SrMg2As2(10-11) on cubic ZrO2(110) was studied in r2SCAN+rVV10, where its ideal work of separation (W_sep) equals 1.21 J m⁻², its shortest film–substrate distance equals 1.91 angstrom and its interface dipole Δ equals 0.493 eV.
Cs(110) on NbAs(101) was studied in r2SCAN+rVV10, where its ideal work of separation (W_sep) equals 1.25 J m⁻², its shortest film–substrate distance equals 3.27 angstrom and its CPD equals -3.20 eV.
Within r2SCAN+rVV10, Mo2N(001) on TiRu(100) is found to have an ideal work of separation (W_sep) of 5.69 J m⁻², a shortest film–substrate distance of 2.01 angstrom and a CPD of -0.355 eV.
Within r2SCAN+rVV10, Fm-3m SrCl2(110) on P21/m ZrS3(001) is found to have an ideal work of separation (W_sep) of 0.301 J m⁻², a shortest film–substrate distance of 3.26 angstrom and an interface dipole Δ of 0.0259 eV.
P-3m1 TiTe2(0001) on Pnma NiSi(011) was studied in r2SCAN+rVV10, where its ideal work of separation (W_sep) equals 0.830 J m⁻², its shortest film–substrate distance equals 2.58 angstrom and its CPD equals 0.240 eV.
Zr(0001) deposited on KMgF3(110) was studied in r2SCAN+rVV10 (remark: this method failed a lab check: a work of adhesion's change between two substrates), where its separation work equals 0.990 J m⁻², its metal–substrate work of adhesion Wa (not exceeding 2σ_metal) equals 0.990 J m⁻² and its Young–Dupré contact angle equals 119 deg.
Ir(111) on Pd(111), fit 2 was studied in r2SCAN+rVV10, where its ideal work of separation (W_sep) equals 4.26 J m⁻², its shortest film–substrate distance equals 2.52 angstrom and its CPD equals 0.254 eV.
TiIr3(100) on NbPd3(001) was studied in r2SCAN+rVV10, where its ideal work of separation (W_sep) equals 7.29 J m⁻², its shortest film–substrate distance equals 2.70 angstrom and its CPD equals 0.367 eV.
Cmcm BaZnOS(010) on Cmcm AgCuS(010) was studied in r2SCAN+rVV10, where its ideal work of separation (W_sep) equals 0.432 J m⁻², its shortest film–substrate distance equals 2.19 angstrom and its interface dipole Δ equals -0.725 eV.
P63/mmc Ti(0001) on Fddd Ag2SO4(001) was studied in r2SCAN+rVV10 (remark: this method failed a lab check: work of separation), where its ideal work of separation (W_sep) equals 2.99 J m⁻².
Within r2SCAN+rVV10, Fd-3m Ge(111) on P-3m1 Pr2O3(01-11), fit 2 is found to have an ideal work of separation (W_sep) of 1.57 J m⁻², a shortest film–substrate distance of 1.86 angstrom and an interface dipole Δ of 2.13 eV.
Within r2SCAN+rVV10, ZnSe(110) on InN(11-20) is found to have an ideal work of separation (W_sep) of 0.840 J m⁻², a shortest film–substrate distance of 1.94 angstrom and an interface dipole Δ of 0.649 eV.
2L Bi was studied in r2SCAN+rVV10, where its work of adhesion (Wad) equals 0.383 J m⁻², its tangential stiffness equals 39.3 GPa/nm and its interlayer gap measured between outermost atom centers equals 2.66 angstrom.
Fm-3m Ag(110) on Fm-3m CaO(100), fit 2 was studied in r2SCAN+rVV10 (remark: this method failed a lab check: work of separation), where its ideal work of separation (W_sep) equals 0.681 J m⁻².
Within r2SCAN+rVV10, LiBr(100) on LaN(100), fit 2 is found to have an ideal work of separation (W_sep) of 0.410 J m⁻², a shortest film–substrate distance of 2.04 angstrom and an interface dipole Δ of 0.480 eV.
Within r2SCAN+rVV10, Fm-3m KF(100) on I41/amd In2S3(001) is found to have an ideal work of separation (W_sep) of 0.481 J m⁻², a shortest film–substrate distance of 2.29 angstrom and an interface dipole Δ of -3.33 eV.
Im-3m K(100) on Fd-3m Bi2Ru2O7(100), fit 4 was studied in r2SCAN+rVV10, where its ideal work of separation (W_sep) equals 1.75 J m⁻², its shortest film–substrate distance equals 2.41 angstrom and its CPD equals -2.58 eV.
Fm-3m Co2FeAl(111) on C2/c Y2SiO5(10-1) was studied in r2SCAN+rVV10 (remark: this method failed a lab check: work of separation), where its ideal work of separation (W_sep) equals 1.48 J m⁻².
CaS(100) on As2Te3(100) was studied in r2SCAN+rVV10, where its ideal work of separation (W_sep) equals 0.268 J m⁻², its shortest film–substrate distance equals 3.18 angstrom and its interface dipole Δ equals -0.105 eV.
Within r2SCAN+rVV10, ZnO(10-10) on cubic HfO2(111) is found to have an ideal work of separation (W_sep) of 1.39 J m⁻², a shortest film–substrate distance of 1.93 angstrom and an interface dipole Δ of -0.302 eV.
AlWO4(20-1) on rhombohedral MoS2(0001) was studied in r2SCAN+rVV10, where its ideal work of separation (W_sep) equals 0.320 J m⁻², its shortest film–substrate distance equals 2.90 angstrom and its interface dipole Δ equals 0.404 eV.
fcc Co(100) on B(01-12), fit 2 was studied in r2SCAN+rVV10 (remark: this method failed a lab check: work of separation), where its ideal work of separation (W_sep) equals 4.29 J m⁻².
MgI2(0001) on cubic CuI(110) was studied in r2SCAN+rVV10, where its ideal work of separation (W_sep) equals 0.138 J m⁻², its shortest film–substrate distance equals 3.86 angstrom and its interface dipole Δ equals -0.0205 eV.
Ir(100) on Mo2B(001) was studied in r2SCAN+rVV10, where its ideal work of separation (W_sep) equals 7.05 J m⁻², its shortest film–substrate distance equals 2.60 angstrom and its CPD equals 0.760 eV.